Calculations on LaNbSe4 in C2/c, monoclinic with HSEsol yield a calculated smallest direct gap of 0.705 eV.